As₃N₅ [Imm2], -1.2% biaxial strain in the (100) plane by DFT-PBEsol => hole mass (harmonic mean over directions) 1.379 m_e, energy relative to the unstrained cell 1.843 meV/atom, mean in-plane stress, positive in tension -1.969 GPa
Cl₄PbSr [R3̄m] by DFT-PBE (remark: doubtful) => hole mass (harmonic mean over directions) 1.131 m_e
P₂Se₅ [Fdd2], -1.2% biaxial strain in the (100) plane by PBE+rVV10L => hole mass (harmonic mean over directions) 0.798 m_e
ordered Na₀.₅Li₀.₅S [P6₃/mmc], +1.5% biaxial strain in the (0001) plane by DFT (r2SCAN) => hole mass (harmonic mean over directions) 0.855 m_e, energy relative to the unstrained cell 2.220 meV/atom, mean in-plane stress, positive in tension 1.194 GPa
BiSeI [Pnma] by DFT (LDA) (remark: doubtful) => hole mass (harmonic mean over directions) 0.541 m_e
C₈Si₇Zr [P3m1] by DFT-PBE => hole mass (harmonic mean over directions) 0.894 m_e
CaCO3 [Pnma], +0.8% biaxial strain in the (001) plane by DFT (r2SCAN) (remark: doubtful) => hole mass (harmonic mean over directions) 2.794 m_e
ordered Ge₀.₂₅Si₀.₇₅O₂ [C2/m] by DFT-PBE => hole mass (harmonic mean over directions) 1.270 m_e
InSe, sheet, -1.5% biaxial strain in its plane by TPSS => hole mass (harmonic mean over directions) 5.744 m_e, energy relative to the unstrained cell 3.676 meV/atom, mean in-plane stress, positive in tension -0.998 N/m
Mg₅S₄Se₄Zn₃ [Cm], on the lattice of Cd5Zn3S4Se4 by DFT-PBEsol => hole mass (harmonic mean over directions) 0.503 m_e
C₆GeSi₅ [P3m1] by GFN1-xTB (tight binding) => hole mass (harmonic mean over directions) 0.694 m_e
Br₂Mn [C2/m], +0.8% biaxial strain in the (001) plane by MS2 (remark: doubtful) => hole mass (harmonic mean over directions) 1.442 m_e